formula  space group  case  method  remark  result  expt.
Na2InScF6  Fm-3m, #225  -  GGA-PBEsol  -  volume 18 Å³ per atom  -
Zn4SSe2Te  Pmm2, #25  -  GLLB-SC  -  mean electron mass 0.14 electron masses  -
ordered AlAs0.75P0.25  P-43m, #215  -  GGA-PBEsol  -  bulk modulus 72 GPa  -
InGaSeTe  Fmmm  -  GGA-PBEsol  -  volume 27 Å³ per atom  -
ordered Hf0.5Ti0.5N  C2/m, #12  +0.8% biaxial strain in the (001) plane  GGA-PBE  -  density of states within about 0.2 eV of the Fermi level 0.425 states/eV per atom; energy relative to the unstrained cell 2.234 meV/atom; mean in-plane stress, positive in tension 4.168 GPa  -
L10 NiFe  P4/mmm, #123  +1.5% uniaxial strain along [001], other dimensions held  GGA-PBE  -  net moment 1.6 μB per atom  unstrained Fe0.5Ni0.5 (alloy, Fm-3m): saturation moment per atom = 1.56 μB (single crystal, 300 K, disordered, volume magnetization)
W4PBr  P4mm, #99  on the lattice of W4PI  rev-vdW-DF2  -  mean distance to the nearest neighbour 2.699 Å; mean distance from the Br site to its 13 nearest neighbours 3.300 Å  -
CsLi2Sb  Fm-3m  -  SCAN  -  hole mass (harmonic mean over directions) 0.250 m_e  -
FePtPdNi  Pmmm, #47  -0.75% biaxial strain in the (010) plane  DFT-LDA  -  density of states within about 0.2 eV of the Fermi level 0.971 states/eV per atom; mean Fermi velocity 3.022 10⁵ m/s; spin polarisation near the Fermi level -55.93 %; largest spin moment on one atom 3.105 μB; energy relative to the unstrained cell 1.278 meV/atom; mean in-plane stress, positive in tension -2.254 GPa  -
CsGeI2Br  P4/mmm, #123  -  r2SCAN+D3(BJ)  -  volume 39 Å³ per atom  -
BiSbTe3  -  atomically thin sheet, -3% biaxial strain in its plane  PET-OMAD-S+D3(BJ) (machine-learned potential)  without LO-TO splitting  top optical phonon 190 cm⁻¹  -
Ba2ZrTiO6  Fm-3m, #225  +1.6% biaxial strain in the (110) plane  GGA-PBEsol  -  energy relative to the unstrained cell 6.719 meV/atom; mean in-plane stress, positive in tension 5.130 GPa  -